With PET-MAD-S 1.6 (machine-learned potential), we obtain for Fr2LuAgI3Br3 [Fmm2] (remark: doubtful: the cell and its end members may not have kept one structure) a ΔH_mix relative to Fr2LuAgBr6 (Fm-3m) and Fr2LuAgI6 (Fm-3m) of 7.723 meV atom⁻¹.